| crystal | space group | case | theory | remark | surface energy [J m⁻²] |
|---|---|---|---|---|---|
| TiCoP | Pnma | (010) surface, 3.5 Å film | HSE | doubtful: it includes the strain energy of another functional's geometry | 2.72 |
| PtCu2Al | F-43m | (110) surface, 4.2 Å film | MACE-MPA-0 (machine-learned potential) | - | 1.24 |
| NiAu2In | I4/mmm | (100) surface, 6.1 Å film | GGA-PBEsol | - | 1.20 |
| Cu3Pd (10-10) surface | No. 194 | 9.0-Å-thick slab | BEEF-vdW | doubtful: it includes the strain energy of another functional's geometry | 1.34 |
| CsRbLa2O4 | P-6m2 | (11-20) surface, 9.3 Å film | r²SCAN | - | 0.72 |
| Ga3Ti2 (100) surface | No. 83 | 21.7-Å-thick slab | PET-MAD-S 1.6 (machine-learned potential) | - | 1.68 |
| In6Ag7 (10-11) surface | No. 166 | 9.6-Å-thick slab | HSE | doubtful: it includes the strain energy of another functional's geometry | 0.57 |
| YAlO3 | Pnma | (001) surface, 5.2 Å film | r²SCAN | - | 1.59 |